{"compound": "GaPt4Ca2Si3", "space_group": "P-4m2", "method": "r2SCAN", "CIE 1976 lightness": 82, "CIELAB a* (+ red, − green)": -2, "CIELAB yellow-blue coordinate b*": 10, "C* value in CIELAB color space": 10}
{"compound": "PtMg11La", "space_group": "C2/m", "method": "r2SCAN", "shortest Mg–Pt bond length [Å]": 2.79, "dNN(Mg–Mg) [Å]": 2.84, "shortest La–Mg bond length [Å]": 3.55}
{"compound": "AlYB4", "space_group": "Pbam", "method": "r2SCAN", "average partial charge on yttrium by Bader partitioning [e]": 1.71, "average partial charge on aluminum by Bader partitioning [e]": 2.16, "average partial charge on boron by Bader partitioning [e]": -0.97}
{"compound": "RuSc2Ca", "space_group": "P4/mmm", "method": "r2SCAN", "volume per atom [Å^3/atom]": 24}
{"compound": "Zn3AgCa2", "space_group": "Cm", "method": "r2SCAN", "remark": "metallic, and in good metals electrons carry most of the heat", "K/G": 2.37, "longitudinal sound velocity [km s⁻¹]": 4.01, "transverse speed of sound [km s⁻¹]": 2.08, "average acoustic velocity [km s⁻¹]": 2.33, "ΘD [K]": 251, "minimum lattice contribution to the thermal conductivity [W/m·K]": 0.59}
{"compound": "AgLaAs", "space_group": "P63/mmc", "method": "r2SCAN", "interband ε2 averaged over 800–2500 nm": 9.1}
{"compound": "HgNa4Sb2", "space_group": "R-3m", "method": "HSE06", "theoretical bandgap energy [eV]": 1.3}
{"compound": "AuRhLa2C", "space_group": "P4/mmm", "method": "r2SCAN", "main component Vzz of the EFG tensor at La [×10²¹ V/m²]": -26.4, "ηQ(La)": 0.23, "La NQCC (absolute value) [MHz]": 132, "highest nuclear quadrupole resonance frequency of lanthanum [MHz]": 28.1, "main component Vzz of the EFG tensor at Rh [×10²¹ V/m²]": -23.9, "ηQ(Rh)": 0.00}
{"compound": "Pt2Cu2ZnGa2", "space_group": "C2/m", "method": "r2SCAN", "modulus of rigidity (G) [GPa]": 50.0, "Young modulus [GPa]": 136, "Poisson's ratio": 0.36, "crystal density [g/cm³]": 12.4, "bulk modulus under hydrostatic loading [GPa]": 157, "universal elastic anisotropy index": 0.95}
{"compound": "V2ULi2S6", "space_group": "C2/m", "method": "r2SCAN", "electron DOS mass mde [m0]": 5.1, "300 K effective density of conduction-band states NC [cm^-3]": 2.9e+20, "energy offset of the next same-spin conduction band [eV]": 0.44, "hole mass [m0]": 3.1, "effective hole mass for density of states calculations [m0]": 4.4, "300 K effective density of valence-band states NV [cm^-3]": 2.3e+20}
{"compound": "Sn2NiMg", "space_group": "Cmcm", "method": "r2SCAN", "Ni 3d orbital occupancy per atom": 9.0, "centroid of the occupied Ni 3d PDOS (EF = 0) [eV]": -2.26, "Sn 5s orbital occupancy per atom": 1.5, "centroid of the occupied Sn 5s PDOS (EF = 0) [eV]": -7.75, "Sn 5p orbital occupancy per atom": 3.1, "centroid of the occupied Sn 5p PDOS (EF = 0) [eV]": -3.87}
{"compound": "orthorhombic Mo3Y2O12", "space_group": "Pbcn", "expt.": "Mo3Y2O12 (phase not stated): optical gap 4.1 eV (undoped, sol-gel sample, absorbs water, optical absorption)", "method": "HSE06", "theoretical bandgap energy [eV]": 5.5}
{"compound": "PdZnSr3O6", "space_group": "R-3c", "method": "r2SCAN", "compression modulus [GPa]": 120}
{"compound": "Pt2MnMg", "space_group": "I4/mmm", "method": "r2SCAN", "interband part of Im ε(ω) at a photon energy of 0.5 eV": 29, "interband part of Im ε(ω) at a photon energy of 0.75 eV": 51, "interband part of Im ε(ω) at a photon energy of 1 eV": 63, "interband part of Im ε(ω) at a photon energy of 1.25 eV": 39, "interband part of Im ε(ω) at a photon energy of 1.5 eV": 34, "interband part of Im ε(ω) at a photon energy of 2 eV": 23}
{"compound": "Sc5CuS4", "space_group": "C2/m", "method": "r2SCAN", "volume per atom [Å^3/atom]": 18}
{"compound": "LiBr7", "space_group": "P-1", "method": "r2SCAN+rVV10", "modulus of rigidity (G) [GPa]": 5.7, "Young modulus [GPa]": 15.0, "Poisson's ratio": 0.30, "crystal density [g/cm³]": 3.86, "bulk modulus under hydrostatic loading [GPa]": 11.9, "universal elastic anisotropy index": 3.6}